First-principles data

Crystal, Symmetry, Case, Method, Remark, Result
a-InWO_x (In:W = 5:1), -, -, DD-PBE0, a learned potential made the glass; not checked against measurements, ion-clamped dielectric constant 3.88
LaRu2Al2B, "P4/mmm, tetragonal", r2SCAN-relaxed structure, PBEsol, -, "a-axis ρ₀λ figure of merit in the constant-mean-free-path approximation 27.7 ×10⁻¹⁶ Ω m²; ρ₀λ product along c (constant mean free path approximation) 18.9 ×10⁻¹⁶ Ω m²; product of bulk resistivity and electron mean free path ρ_0λ (constant λ, conductivity averaged over directions) 24.0 ×10⁻¹⁶ Ω m²"
polar dissociation of an isolated CoI2 molecule to CoI⁺ and I⁻ by electron impact, -, -, ωB97M-V//ωB97X-D3(BJ), not checked against measurements, thermodynamic threshold (T = 0 K) 8.21 eV
CCHC on Ru(0001), -, -, rev-vdW-DF2, -, net atoms-in-molecules (AIM) charge of the adsorbate -0.97 e; work function shift on adsorption at 1 adsorbate per 1.02 nm² -0.13 eV; highest-frequency harmonic mode of the adsorbate 3030 cm-1
the reaction CHOH* → HCO* + H* on Cu(111), -, -, optB88-vdW//rev-vdW-DF2, not checked against measurements, "reaction energy E_rxn, non-interacting separate adsorbates -0.20 eV"
vapor-phase CHF2CF2CH2F splitting into neutral CHF2CF2 and CH2F fragments, -, "parent molecule: 1,1,2,2,3-pentafluoropropane", ωB97M-V//ωB97X-D3(BJ), not checked against measurements, bond dissociation energy D_0 4.06 eV
electron-induced dipolar dissociation of gaseous SiCl3(OH) into SiCl3⁺ and OH⁻, -, -, CCSD(T)//ωB97X-D3(BJ), not checked against measurements, thermodynamic threshold (T = 0 K) 11.63 eV
an isolated pair of neutral Ne and Re atoms, -, "lowest electronic state found, relative to the separate atoms", scalar-relativistic r2SCAN, "not checked against measurements; lacks spin-orbit coupling, which matters here", interatomic potential at 1.5 Å 9.524 eV; interatomic potential at 1.6 Å 6.708 eV; interatomic potential at 1.8 Å 3.182 eV; interatomic potential at 2 Å 1.583 eV; interatomic potential at 2.2 Å 0.840 eV; interatomic potential at 2.4 Å 0.465 eV
amorphous InGaZnO4, -, "Ga atom (bonded to 5 O; to 6 O without the defect; 2.08 Å from the defect) at an O vacancy (charge +2; the missing O was bonded to 1 In, 1 Ga and 1 Zn; nearest metals Ga at 2.1 Å, Zn at 2.1 Å, In at 2.5 Å, Ga at 3.0 Å and Zn at 3.4 Å)", r2SCAN, such values missed their lab check; a learned potential made the glass, NQCC C_Q for Ga-71 12.3 MHz; quadrupolar asymmetry parameter η_Q 0.33
"2×1-reconstructed Ge(001), otherwise H-terminated", -, "reaction SiH3CH3(g) → SiH2CH3* + H* (dissociative adsorption) at the two atoms of one dimer (bare Ge and bare Ge), in-plane supercell area 2.56 nm²", RPBE//r2SCAN+rVV10, not checked against measurements, "adsorption energy before reaction, E(adsorbed) − E(separated) 0.17 eV; overall reaction energy, from the separated reactants to the product -0.94 eV"
amorphous In-Ga oxide (In:Ga = 2:1), -, "In atom (bonded to 6 O; 2.71 Å from the defect) at interstitial H (charge -1; as a hydroxyl; nearest metals Ga at 2.4 Å, In at 2.7 Å, In at 2.8 Å, In at 2.8 Å and In at 3.2 Å)", r2SCAN, "not checked against measurements; a learned potential made the glass; it may ionize in a larger cell; metals trap two of the electrons, and in HSE06 such forms are almost never as stable as charge +1; without the cell's charged background, about 0.2 eV higher per unit of positive charge; with the core hole its sign may differ", "initial-state In 1s core-level shift (CLS) from the mean In binding energy in the defect-free film -0.41 eV; In 1s binding energy shift without final-state effects, relative to the same atom in the absence of the defect 0.22 eV"
Ni(CH2CHCH)* ⟶ Ni* + CH2CHCH* dissociation on the Si-terminated (111) facet of NiSi2, -, -, harmonic transition-state theory on rev-vdW-DF2, this method missed its lab check on barriers; the saddle is mainly another motion than the bond's breaking, "log10 k_fwd (s⁻¹) at 200 °C 6.5; log10 k_fwd (s⁻¹) at 300 °C 7.6; log10 k_fwd (s⁻¹) at 400 °C 8.5; log₁₀(k_−1/s⁻¹), reverse step, per site with θ = 1 for each reacting adsorbate, T = 300 °C 3.8"
Pca2_1 Hf0.5Zr0.5O2 (111) slab in vacuum (3 cation layers), -, "spontaneous polarization along c, Hf/Zr/Hf/Zr plane sequence, 4 H2O/45 Å² adsorbed on each face, 1 H⁺/45 Å² shifted from the + face to the − face", r2SCAN+rVV10, not checked against measurements, mean metal–OH distance for OH bonded to 2 metal atoms at the negative polar face 2.22 Å; average QTAIM charge of OH with 2 cation neighbors at the surface with negative polarization charge -0.70 e; mean Bader charge of H2O bound to no cations (at the polarization's negative face) -0.02 e; mean bond length ⟨d⟩ between H2O and its 1 cation neighbour on the face with negative bound charge 2.34 Å; average Bader charge q_B of H2O attached to 1 cation on the negatively polarised face 0.00 e
La-doped polar orthorhombic Hf0.5Zr0.5O2 (Pca2₁) with La on 6.25% of cation sites and charge-compensating vacancies on 1.56% of O sites, -, "(111)-oriented film at -3% biaxial strain, single Hf15Zr15La2O63 special quasirandom structure", r2SCAN+rVV10, -, "Z*(La), mean 4.33 e; Z*(Hf), mean 5.23 e; Z*(Zr), mean 5.29 e; Z*(O), mean -2.64 e"
pair of neutral W and Hg atoms in vacuum, -, "lowest-energy state found, with respect to the isolated atoms", scalar-relativistic r2SCAN, not checked against measurements, interatomic potential at 1 Å 328.0 eV; interatomic potential at 1.1 Å 206.8 eV
wurtzite GaN, P63mc, "Ti on Ga's site, net spin 0 μB at charge +1 and 1 μB at charge 0", HISS, such values missed their lab check, "PL FWHM (0 K, hole capture, initial charge 0) 0.55 eV"
a-In–Ga–Zn–O with cation ratio In:Ga:Zn = 2:1:1, -, "O atom (bonded to 1 In, 1 Ga and 2 Zn at 1.97 to 2.25 Å), defect-free, melt-quenched sample 7", r2SCAN with semicore states, "such values missed their lab check; a learned potential made the glass; the sign means little, as η is near 1", ¹⁷O quadrupole coupling constant (C_Q) -2.35 MHz
Langmuir–Hinshelwood step CoH* + H* → Co* + H2* on the Al/Co-terminated (110) face of CoAl, -, -, r2SCAN+rVV10//rev-vdW-DF2, this method puts whole depositions too far uphill; the energy of spin polarization is rev-vdW-DF2's; the program warned about an electronic state; the slab's lower magnetic state isn't used, "reaction energy E_rxn, non-interacting separate adsorbates 1.32 eV"
"SiH(NMe2)3 adsorbed on fluorinated α-Al2O3(0001), with 15.3 bridging F per nm²", -, "coverage 0.73 × 10¹⁴ cm⁻², molecular state", r2SCAN+rVV10, -, shortest nonbonded H···F distance between adsorbate H and surface F 2.54 Å
F_O in amorphous In-Ga oxide (In:Ga = 1:5), -, "n-type limit (E_F at the CBM), references ½F2 and ½O2", HSE06, "a learned potential made the glass; not checked against measurements; some of its traps are shallow in r2SCAN, and may ionise in a larger cell", "σ(E_f) over sites, q = -1 0.38 eV"
gaseous Co(OH)2, -, name: dihydroxocobalt, ωB97X-D3(BJ), -, zero-point energy E_ZP 0.682 eV; minimum harmonic frequency ω_min 120 cm-1; largest harmonic wavenumber 3966 cm-1
Y-doped anatase TiO2 with 1 Y on the Ti sublattice and 1 H at interstitial sites per 8 f.u., -, "most stable configuration found, cell and ions fully relaxed, P1 symmetry, ideal anatase axes (a ≤ b), single-domain response at fixed strain, T = 0 K", r2SCAN+rVV10 with PBEsol's Born charges and ε∞, "this method missed its lab check; functionals disagree over twofold along one direction; the cell is polar, so this may be a frozen ferroelectric's response", minimum eigenvalue of the total (electronic + ionic) dielectric tensor 23.8; intermediate principal value of the static permittivity tensor 41.1; largest principal component of the total (electronic + ionic) static dielectric tensor 104
2H-WSe2, -, K at the W position, r2SCAN+rVV10 with HSE06 band edges, -, q_max (stable charge states) 0.00 e; lowest charge state that is stable -2 e
HCN/Mo3Si(110) (Si-terminated), -, -, detailed balance with unit sticking on RPBE//rev-vdW-DF2, the same calculation in rev-vdW-DF2 missed its lab check on binding energies, log10 of the thermal desorption rate constant k_des in s⁻¹ at 200 °C 10.7; log10 of the thermal desorption rate constant k_des in s⁻¹ at 300 °C 11.9; log10 of the thermal desorption rate constant k_des in s⁻¹ at 400 °C 12.7
a-In-Zn-O (cation ratio In:Zn = 5:1), -, "In atom (bonded to 6 O; 3.76 Å from the defect) at interstitial H (charge -1; as a hydroxyl; nearest metals Zn at 2.1 Å, In at 2.5 Å, In at 2.5 Å, In at 2.6 Å and In at 3.2 Å)", HSE06 on r2SCAN geometries, "such values missed their lab check, which had only other elements; a learned potential made the glass; it may ionize in a larger cell; metals trap two of the electrons, and in HSE06 such forms are almost never as stable as charge +1", quadrupole coupling constant C_Q of ¹¹⁵In -199 MHz
free-standing (110) film of 7 cation layers cut from zinc blende (F-43m) ZnO, -, "indices defined for lattice constants 4.5, 4.5, 4.5 Å, nothing adsorbed", one-shot HSE06 on r2SCAN+rVV10 orbitals and geometries, not checked against measurements; the k-mesh can miss a band edge, "χ (bulk CBM, two-surface average) 4.83 eV"
amorphous In-Ga-Zn oxide (In:Ga:Zn = 1:4:1), -, "Ga atom (neighbours O at 1.83, 1.84 and 1.86 Å; nearest metal Zn at 2.81 Å; 1.77 Å from the defect) with the most spin in its sphere at an O vacancy (charge +1; the missing O was bonded to 2 Ga and 1 Zn; nearest metals Zn at 1.8 Å, Ga at 1.8 Å, Ga at 2.3 Å, Zn at 3.5 Å and In at 3.6 Å)", r2SCAN, not checked against measurements; a learned potential made the glass; this method's Ga and In couplings were 30 to 70% too small in two measured radicals; the isotropic part lacks core polarization; this form is never the stable one in HSE06, "isotropic hyperfine parameter for ⁶⁹Ga 1770 MHz; principal hyperfine parameter A_ii(⁶⁹Ga), smallest by absolute value 1696 MHz; intermediate-magnitude principal value of the ⁶⁹Ga hyperfine tensor 1699 MHz; ⁶⁹Ga HFC tensor principal value of greatest magnitude 1916 MHz"
pair of neutral Ar and Sr atoms in vacuum, -, lowest of the calculated electronic states, scalar-relativistic r2SCAN, -, energy of the next electron configuration found above the lowest at 0.25 Å separation 0.87 eV; energy of the next electron configuration found above the lowest at 0.3 Å separation 0.63 eV; energy of the next electron configuration found above the lowest at 0.35 Å separation 0.54 eV; energy of the next electron configuration found above the lowest at 0.9 Å separation 0.35 eV; energy of the next electron configuration found above the lowest at 1 Å separation 0.32 eV; energy of the next electron configuration found above the lowest at 1.1 Å separation 0.06 eV
beta-Si3N4, -, "O–Si complex (O_N–Si_N), charge -2, on the N site with 3 Si at 1.73 to 1.74 Å, atom: O with 2 Si at 1.63 to 1.64 Å, part of the defect", r2SCAN, -, ground-state Bader charge of O -1.66 e
bare W(110), -, "surface W atom (bonded to 10 W, and to 2 O of the adsorbate; 0.1 Å above the adsorbate-free surface's top heavy atom) beside reacted O2 (split into 2 × O (on W)), coverage 0.88 per nm²", r2SCAN on r2SCAN+rVV10 geometries, other products may be lower, "ground-state Bader charge of W 0.65 e; Bader atomic charge q(W) in the core-hole final state, hole charge counted 0.11 e"
the gas-phase dissociative electron attachment e⁻ + PHMe → PMe⁻ + H, -, -, ωB97M-V//ωB97X-D3(BJ), not checked against measurements, thermodynamic threshold (T = 0 K) 2.60 eV
H_i point defect near the interface of a-SiO2 on a-InGaZnO4, -, "depth of 1.0 Å in amorphous InGaZnO4 from interface 1, 1 O neighbor(s) in charge state +1, 2 Ga neighbor(s) in charge state -1", HISS, one site in one model; a metastable level in HSE06; the same calculation in HSE06 missed its lab check, (0/-1) charge transition level above the VBM of amorphous InGaZnO4 2.28 eV